Formula & Symmetry & Case & Functional & Volume per atom [Å^3/atom] \\
\hline
Sc$_{3}$ZnAl$_{2}$ & P4/mmm & +1.5% biaxial strain in the (110) plane & MACE-MPA-0 (machine-learned potential) & 19.7 \\
HfPtNiCu & Pmmm & - & HSE06 & 14.5 \\